First-principles data

Formula; Space group; Functional; Remark; Formation energy [eV/atom]; experiment
monoclinic Al2 As3 Ga1 In1 Sb1; Cm; optB88-vdW; doubtful: it includes the strain energy of another functional's geometry; -0.34; -
TiWC; I41md; r2SCAN+SOC; -; -0.47; -
orthorhombic As1 Ca2 Mg1 Sb1; Cmc2₁; rev-vdW-DF2; doubtful: it includes the strain energy of another functional's geometry; -1.00; -
hexagonal Au1 Cu1; P6̄m2; HSE06; doubtful: it includes the strain energy of another functional's geometry; -0.01; Au1 Cu1 (phase not stated): formation enthalpy = -4.46 kcal/mol (298.15 K)
tetragonal Rh1 Si3 Sr1; I4mm; HSE06; -; -0.65; -
rhombohedral Ni3 O1 Se5; R3; optB88-vdW; doubtful: it includes the strain energy of another functional's geometry; -0.34; -
Bi3SbS3Te3; Pm; r2SCAN+D3(BJ)-ATM; -; -0.33; -
AuCuGa2TeSe3; Cm; HSE06; -; -0.46; -